Calculated properties

With PBE, we obtain for fluorite-type AuIn2 a density of states within about 0.2 eV of the Fermi level of 0.349 states/eV per atom and a mean Fermi velocity of 11.33 10⁵ m/s.

With r2SCAN, we obtain for the (110) surface of Ti3CoPd2Ge3 (Amm2) (7.1 Å film) a density of states within about 0.2 eV of the Fermi level of 0.618 states/eV per atom.

With PBE+rVV10L, we obtain for the dititanium carbide(11-20) surface (R-3m) (6.1 Å thick) a density of states within about 0.2 eV of the Fermi level of 1.240 states/eV per atom.

Calculations on the CsCl-type PtAl(110) surface (15.3 Å thick) with WC yield a density of states within about 0.2 eV of the Fermi level of 0.372 states/eV per atom.

With PBE, we obtain for a (110) film of BeFeNiSi (about 8 Å thick, with Ga for the outermost Be) a density of states within about 0.2 eV of the Fermi level of 0.520 states/eV per atom and a spin polarisation near the Fermi level of -12.94 %.

With PBEsol, we obtain for IrAl3 (R-3m) a density of states within about 0.2 eV of the Fermi level of 0.397 states/eV per atom.

With PBEsol, we obtain for a (101) film of quicksilver (roughly 12 Å in thickness, outermost Hg sites occupied by Zn) a density of states within about 0.2 eV of the Fermi level of 0.265 states/eV per atom.

Calculations on IrWO5 (Amm2) with r2SCAN yield a density of states within about 0.2 eV of the Fermi level of 0.239 states/eV per atom.

With PBEsol, we obtain for the rock salt niobium(IV) carbide(001) surface (4.5 Å thick) a density of states within about 0.2 eV of the Fermi level of 0.334 states/eV per atom.

With PBE, we obtain for the (010) surface of NaMnH4 (Cmmm) (10.2 Å film) a density of states within about 0.2 eV of the Fermi level of 0.218 states/eV per atom, a spin polarisation near the Fermi level of -72.23 % and a largest spin moment on one atom of 2.876 μB.

With PBE+rVV10L, we obtain for the RuNiGe2(100) surface (P21) (4.8 Å thick) a density of states within about 0.2 eV of the Fermi level of 0.449 states/eV per atom.

With PBE, we obtain for the L10 AuAg(101) surface (P4/mmm) (14.4 Å thick) a density of states within about 0.2 eV of the Fermi level of 0.300 states/eV per atom.

Calculations on the Nb3CN2(001) surface (Immm) (9.4 Å thick) with PBE yield a density of states within about 0.2 eV of the Fermi level of 0.463 states/eV per atom.

Calculations on the TiCrC2(11-20) surface (R-3m) (7.3 Å thick) with RPBE (remark: doubtful) yield a density of states within about 0.2 eV of the Fermi level of 0.562 states/eV per atom.

Calculations on a sheet of 2H-niobium(IV) sulfide (P63/mmc) (4 monolayers) with PBE+D3(BJ) yield a density of states within about 0.2 eV of the Fermi level of 0.851 states/eV per atom.

Calculations on the indium metal(0001) surface (P63/mmc) (5.5 Å thick) with PBEsol+D3(BJ) yield a density of states within about 0.2 eV of the Fermi level of 0.618 states/eV per atom.

Calculations on the HfTiGe2(010) surface (Amm2) (3.8 Å thick) with vdW-DF2 yield a density of states within about 0.2 eV of the Fermi level of 1.267 states/eV per atom.

With LDA, we obtain for the Sn2CGe(11-20) surface (P3m1) (5.9 Å thick) (remark: doubtful) a density of states within about 0.2 eV of the Fermi level of 0.235 states/eV per atom.

Calculations on the CrNi3(11-20) surface (P-6m2) (6.2 Å thick) with PBEsol (remark: doubtful) yield a density of states within about 0.2 eV of the Fermi level of 1.637 states/eV per atom, a spin polarisation near the Fermi level of -14.87 % and a largest spin moment on one atom of 2.420 μB.

With LDA, we obtain for the Fe2ZrSi2(100) surface (I4/mmm) (5.7 Å thick) (remark: doubtful) a density of states within about 0.2 eV of the Fermi level of 1.081 states/eV per atom.

Calculations on a (11-20) film of PdAu (about 7 Å thick ({110} on the underlying cubic axes)) with PBE yield a density of states within about 0.2 eV of the Fermi level of 0.775 states/eV per atom.

With PW91, we obtain for a (010) film of TaW (around 9 Å thick, {110} surface in the parent cubic setting) a density of states within about 0.2 eV of the Fermi level of 0.811 states/eV per atom.

Calculations on the orthorhombic platinum monosilicide(100) surface (Pnma) (8.4 Å thick) with PBEsol yield a density of states within about 0.2 eV of the Fermi level of 0.342 states/eV per atom.

Calculations on SnMoS4 (Cm) with PBE+D3(BJ) yield a density of states within about 0.2 eV of the Fermi level of 0.332 states/eV per atom.

Calculations on a (0001) film of tellurium (roughly 8 Å in thickness, outermost Te sites occupied by S) with PBEsol (remark: doubtful) yield a density of states within about 0.2 eV of the Fermi level of 0.350 states/eV per atom.

With optB86b-vdW, we obtain for the TaW2(001) surface (Fmmm) (20.4 Å thick) a density of states within about 0.2 eV of the Fermi level of 0.563 states/eV per atom.

Calculations on WGeSi (I4mm) with PW91 yield a density of states within about 0.2 eV of the Fermi level of 0.152 states/eV per atom and a mean Fermi velocity of 4.969 10⁵ m/s.

With PBE, we obtain for a (110) film of elemental potassium (roughly 11 Å in thickness, outermost K sites occupied by Mg) a density of states within about 0.2 eV of the Fermi level of 0.911 states/eV per atom.

Calculations on the PdNiGeSi(010) surface (Pmn21) (5.7 Å thick) with r2SCAN yield a density of states within about 0.2 eV of the Fermi level of 0.479 states/eV per atom.

With PBEsol, we obtain for a (10-10) film of tantalum(III) nitride (roughly 8 Å in thickness, outermost Ta sites occupied by Zr) a density of states within about 0.2 eV of the Fermi level of 0.402 states/eV per atom.

Calculations on the L12 MnNi3(111) surface (Pm-3m) (4.1 Å thick) with PBE (remark: doubtful) yield a density of states within about 0.2 eV of the Fermi level of 1.115 states/eV per atom.

Calculations on the HfZr2N3(110) surface (I4/mmm) (4.6 Å thick) with r2SCAN yield a density of states within about 0.2 eV of the Fermi level of 0.454 states/eV per atom.